GGA-PBEsol run on monoclinic LiCu7O4 [C2/m, monoclinic] finished: E_f = -0.6 eV/atom
GGA-PBEsol run on orthorhombic Pb2SnNb3O9 [Cmmm, orthorhombic] finished: E_f = -2.1 eV/atom
PET-OMat-S (machine-learned potential) run on CoRu3Ni3 [Imm2] finished: E_f = 0.1 eV/atom
GGA-PBEsol run on cubic MgMnIrPt [F-43m, cubic] (remark: not the ground state) finished: E_f = -0.3 eV/atom